When Ca<sub>4</sub>SrO<sub>5</sub> (space group R-3m) is calculated with DFT (r2SCAN), the shear elastic modulus is 76 GPa and the elastic modulus is 185 GPa.